Simulation summary

| compound | symmetry | case | theory | remark | substitutional energy [eV] |
|---|---|---|---|---|---|
| Sn₄Zn₃AgCa₂ | C222 | Bi_Sn center (site 3 of 3), 1 in 12 | r2SCAN | - | 0.17 |
| Ni₅Mo | F4̄3m | Fe_Mo center, 1 in 4 | PBEsol | - | 1.04 |
| CrB-type YSi | - | As_Si center, 1 in 16 | r2SCAN | - | -0.60 |
| MnMoV₂ | P4/mmm | Fe_Mn center, 1 in 8 | SOGGA | doubtful: it includes the strain energy of another functional's geometry | 0.12 |
| SnPbS₂ | R3̄m | Al_Sn center, 1 in 7 | HSE06 | - | -0.59 |
| delta′-NbN | - | Si_Nb center, 1 in 18 | MACE-MPA-0 (machine-learned potential) | - | 3.87 |
| KIO₃ | R3c | Cd_K center, 1 in 6 | HSE06 | - | 4.10 |
| hexagonal Ga₂S₃ | - | Sb_Ga center (site 1 of 2), 1 in 12 | r2SCAN | - | 2.22 |